Simulation summary

| Crystal | Symmetry | System | Theory | Remark | Result |
|---|---|---|---|---|---|
| Ge3AsP2 | - | 2D form | DFT (r2SCAN) | - | calculated band gap 1.81 eV |
| WMoSSe3 | P3m1 | neutral tungsten vacancy, in-plane strain: -2% biaxial, plane: (0001), cell size: 24 atoms, μi = μi(pure element) | PET-OMat-S+D3(BJ) (machine-learned potential) | - | defect formation enthalpy ΔHf 5.01 eV |
| LaY | R-3m | - | DFT (PBE) | - | a-axis length 3.679 Å; lattice parameter c 17.66 Å; density 5.482 g/cc; mean distance to the closest neighbouring atom 3.630 Å; minimum atomic pair distance r_min 3.630 Å |
| TaNbC2 | R-3m | W substituting for Nb, 1 in 7 | DFT (PBE) | - | a-axis length 3.164 Å; lattice parameter c 15.49 Å; mean distance between the dopant and its 6 nearest neighbours 2.227 Å; relative change in volume per atom -0.550 % |
| tetragonal WB(110) | - | 4.4 Å thick | DFT (r2SCAN) | doubtful: it includes the strain energy of another functional's geometry | specific surface energy 2.50 J/m² |
| BiTaS4 | P-6m2 | Pb substituting for Bi, 1 in 4 | PBE+D3(BJ) | - | substitution energy 0.34 eV |
| Mg3NiC4 | Immm | (010) surface, 4.3 Å film | DFT (r2SCAN) | - | EA 3.27 eV |
| Ba4Se3S | Pm-3m | - | PET-OMat-S (machine-learned potential) | - | polycrystalline transverse sound velocity 2.151 km/s; Debye temperature (elastic) 214.5 K |
| tetragonal PbTiO3 | P4mm | Sb substituting for Pb, 12.5% Sb | DFT (PBE) | - | a-axis length 3.855 Å; lattice parameter c 4.709 Å; mean distance between the dopant and its 4 nearest neighbours 2.135 Å; relative change in volume per atom -0.424 % |
| MnCoPdNi(110) | Pmm2 | 8.5 Å thick | DFT (PBEsol) | - | D(E) averaged from about 0.2 eV below to about 0.2 eV above EF 0.978 states/eV per atom; spin polarization P close to the Fermi level -52.50 %; largest single-site spin moment (m_max) 3.744 Bohr magnetons |
| Ga4Se3S | - | 2D form | PBE+D4 | doubtful | EA 3.98 eV |
| CoPtNi(11-20) | P3m1 | 6.5 Å thick | DFT (PBEsol) | - | D(E) averaged from about 0.2 eV below to about 0.2 eV above EF 1.196 states/eV per atom; spin polarization P close to the Fermi level -62.19 %; largest single-site spin moment (m_max) 2.035 Bohr magnetons |